First-principles data

[LAK + defect scattering theory] CoSi [P213, No. 198], P on Si's site near Si on Co's site (remark: not checked against measurements; only the initial slope, as a whole at.% may add far less; another form has nearly the same energy; may not be converged with the cell's size): dilute-limit defect resistivity per at.% = 5340 μΩ cm per at.%
[RPBE + defect scattering theory] AuAl [P21/m, No. 11], rearranged defect that replaces one Al with Cl, unit cell angle β = 92° (remark: not checked against measurements; less reliable, as a host atom has left its site; another form has nearly the same energy): orientationally averaged specific residual resistivity (dilute limit) = 29.1 μΩ cm per at.%
[r2SCAN + defect scattering theory] Al3V [I4/mmm, No. 139], O–vacancy defect pair (O(i)–Va(V)), D0₂₂ phase (remark: not checked against measurements; only the initial slope, as a whole at.% may add far less): orientationally averaged specific residual resistivity (dilute limit) = 134 μΩ cm per at.%, dilute-limit defect resistivity per at.% for current along a = 151 μΩ cm per at.%, residual resistivity increase per at.% of defects along [001], dilute limit = 99.5 μΩ cm per at.%
[LAK + defect scattering theory] Al3Zr [I4/mmm, No. 139], C–vacancy defect pair (C(i)–Va(Al)), Al vacancy at Wyckoff 4c, D0_23 structure (remark: not checked against measurements): orientationally averaged specific residual resistivity (dilute limit) = 21.6 μΩ cm per at.%
[PBEsol + defect scattering theory] ReAl₆ [Cmcm], chlorine displaced off-center from the aluminum lattice site, the 8g Al site (remark: not checked against measurements; only the initial slope, as a whole at.% may add far less): orientationally averaged specific residual resistivity (dilute limit) = 98.0 μΩ cm per at.%
[LAK + defect scattering theory] RuAl [Pm-3m, No. 221], S on Al's site near Al on Ru's site (remark: not checked against measurements): dilute-limit defect resistivity per at.% = 10.9 μΩ cm per at.%
[LAK + defect scattering theory] Al3Sc [Pm-3m], interstitial C next to a vacancy of Sc (remark: not checked against measurements; probably only metastable against splitting into two defects): dilute-limit defect resistivity per at.% = 21.3 μΩ cm per at.%
[r2SCAN + defect scattering theory] ZrAl [Cmcm, No. 63], N–vacancy defect pair (N(i)–Va(Al)), in a hole beside the vacant site (remark: not checked against measurements): orientationally averaged specific residual resistivity (dilute limit) = 32.3 μΩ cm per at.%, dilute-limit defect resistivity per at.% for current along a = 13.4 μΩ cm per at.%, dilute-limit defect resistivity per at.% for current along b = 45.6 μΩ cm per at.%, residual resistivity increase per at.% of defects along [001], dilute limit = 37.9 μΩ cm per at.%
[RPBE + defect scattering theory] Cu2Al3 [P-3m1], C at a vacancy of Cu near Cu on Al's site, replacing one 2d Al atom (remark: not checked against measurements; may depend on the cell's size): orientationally averaged specific residual resistivity (dilute limit) = 31.9 μΩ cm per at.%
[r2SCAN + defect scattering theory] Al3Ti [I4/mmm], interstitial O next to a vacancy of Ti, D022 structure (remark: not checked against measurements): orientationally averaged specific residual resistivity (dilute limit) = 39.5 μΩ cm per at.%, dilute-limit defect resistivity per at.% for current along a = 36.0 μΩ cm per at.%, residual resistivity increase per at.% of defects along [001], dilute limit = 46.6 μΩ cm per at.%